DFT results

| compound | system | method | remark | position of the -3/-4 level above the valence-band top of orthorhombic Hf0.5Zr0.5O2 [eV] |
|---|---|---|---|---|
| complex of one oxygen vacancy and 2 hydrogen atoms near the interface of orthorhombic-phase Hf0.5Zr0.5O2(100) on amorphous SiO2 | depth into orthorhombic Hf0.5Zr0.5O2 from interface 1: 5.9 Å | DFT-r2SCAN | one site in one model; one charge is only metastable; the same calculation in HSE06 missed its lab check | 4.68 |